DFT results

| Formula | Symmetry | System | Functional | Result |
|---|---|---|---|---|
| Cu | Fm-3m | ordered alloy with Si on 1 of 16 Cu sites, neutral Cu15Si cell of symmetry Im-3m, in tension along [110], other stresses relaxed | DFT-r2SCAN | volume change at 10% tensile strain 1.3 % |
| TiSi2 | Cmcm | C49 structure, axes a < c < b, in tension along [010], other stresses relaxed | DFT-r2SCAN | volume change at 26.2% tensile strain 17.3 %; volume change at 27.5% tensile strain 17.6 % |